TaPd6Zn (space group P4/mmm), at 12 GPa
functional: LDA
remark: doubtful
density of electronic states g(E) within roughly 0.2 eV on either side of the Fermi level: 0.415 states/eV per atom